Simulation summary

When the band of the Si-O stretch of OH bonded to Si (one mode per cell) at the reacting site after the step La-O-H* + Hf(NMe2)4 → La-O-Hf(NMe2)3* + HNMe2 (earlier: LaCp3 binds at O-H and loses Cp as CpH, then H2O replaces the grafted group's Cp with OH, releasing CpH (twice)) on α-cristobalite SiO2(101) with 4.9 single silanols per nm² (1.6 nm² cell) is calculated with PBEsol (remark: such values missed their lab check in r2SCAN+rVV10; another conformer than in r2SCAN+rVV10; other bonds also changed, which the equation doesn't show; the product may have lower forms), the harmonic vibrational wavenumber ν̃ is 881 cm⁻¹.